First-principles data

* Cu3 Gd2 Sn6 [I4mm, #107], (001)-oriented surface: RPBE DFT-RPBE NH3 dissociation barrier relative to the adsorbed molecule 1.25 eV, dissociative adsorption barrier of gas-phase NH3 (RPBE) 0.59 eV, DFT-RPBE energy of side-by-side NH3 dissociation products 0.00 eV, RPBE energy of the NH3 dissociation transition state relative to the gas-phase molecule and clean surface 0.59 eV, RPBE E_ads(NH3, molecular) -0.65 eV
* Cu1 Si1 Tm1 [P6_3/mmc, #194], (10-12)-oriented surface: RPBE DFT-RPBE NH3 dissociation barrier relative to the adsorbed molecule 1.03 eV, dissociative adsorption barrier of gas-phase NH3 (RPBE) 0.18 eV, DFT-RPBE energy of side-by-side NH3 dissociation products -0.64 eV, RPBE energy of the NH3 dissociation transition state relative to the gas-phase molecule and clean surface 0.18 eV, RPBE E_ads(NH3, molecular) -0.84 eV